DFT results

r²SCAN gives Sc2PtGa2 (P4/mbm) a Ga 4p electron count per atom (filled states) of 2.6 and a Ga 4p-band center vs. EF (occupied states) of -2.64 eV.
r²SCAN gives YPt4CuAl2 (R-3m) a mean Bader charge on yttrium atoms of 1.87 e, a mean Bader charge on platinum atoms of -1.60 e, a mean Bader charge on copper atoms of 0.37 e and a mean Bader charge on aluminum atoms of 2.09 e.
r²SCAN gives Li2ScPuSe4 (P2/m) an E_above_hull of 19 meV/atom, a cohesive energy per atom of 4.34 eV/atom, a mass per unit volume of 5.70 g/cm^3 and a ΔEf with SOC of -1.765 eV/atom.
r²SCAN predicts that Ag4Au4Ge (I4/mmm) has a ħω_p (intraband, unscreened) of 5.99 eV, a lowest of the three principal unscreened plasma energies of 5.93 eV, a plasmonic figure of merit −ε′/ε″ at 633 nm of 1.6, a percentage of solar radiation absorbed by an opaque slab of 24 %, a visible light transmittance of a 10 nm film of 35 % and a hyperbolic spectral bandwidth Δ(ħω) of 0.00 eV.
r2SCAN+rVV10 predicts that C12H25NO5 (P1) has a closest H–O contact distance of 0.98 Å, a closest H–N contact distance of 1.03 Å, a closest C–H contact distance of 1.09 Å, a closest C–O contact distance of 1.22 Å, a nearest-neighbour spacing d(C–C) of 1.51 Å and a closest C–N contact distance of 1.52 Å.
r2SCAN shifted to the HSE06 gap + spin-orbit coupling predicts that AgBiF4 (I41md) has a refractive index for 589 nm light polarised normal to the c axis of 1.72 and a nc(589 nm) of 1.74.
r²SCAN gives MnGa (I4/mmm) a formation energy from the elements of -0.12 eV/atom.
r2SCAN+rVV10 gives La8As3Te4Se (R-3m) an absorption cross section per unit volume of a small sphere in water from 400 to 700 nm of 8.7 μm²/μm³ and an absorption cross section per unit volume of a small sphere in water from 700 to 1350 nm of 21 μm²/μm³.
r²SCAN gives MgPd5Ga (P4/mmm) a mean Bader charge on magnesium atoms of 1.61 e, a mean Bader charge on palladium atoms of -0.46 e and a mean Bader charge on gallium atoms of 0.66 e.
r²SCAN gives TiVMoPt (F-43m) (remark: metallic, and in good metals electrons carry most of the heat) an electronic thermal conductivity κe at room temperature estimated using the Wiedemann-Franz law of 15 W/m·K, a ratio of bulk to shear moduli (K/G) of 2.39, a longitudinal sound velocity vL of 5.43 km/s, a transverse speed of sound of 2.81 km/s, an average elastic wave velocity vm of 3.15 km/s, a Debye temperature TD of 381 K and a lower limit of lattice thermal conductivity of 1.0 W/m·K.
r²SCAN predicts that Y2Ni2Ge3 (Cmcm) has a ħω_p (intraband, unscreened) of 2.33 eV, a lowest of the three principal unscreened plasma energies of 1.94 eV, a lowest plasmon energy of 16.36 eV, a percentage of solar radiation absorbed by an opaque slab of 49 %, a visible light transmittance of a 10 nm film of 23 % and a hyperbolic spectral bandwidth Δ(ħω) of 0.00 eV.
r²SCAN predicts that ScMg2Zr2 (I4/mmm) has a ħω_p (intraband, unscreened) of 3.14 eV, a lowest of the three principal unscreened plasma energies of 1.58 eV, a lowest plasmon energy of 14.06 eV, a plasmonic figure of merit −ε′/ε″ at 633 nm of 0.18, a percentage of solar radiation absorbed by an opaque slab of 39 % and a visible light transmittance of a 10 nm film of 21 %.